Calculated properties

cubic Cu2O (dicopper oxide) (space group Fd-3m) by r2SCAN+rVV10 -> E − E(Pn-3m) 279.8 meV per atom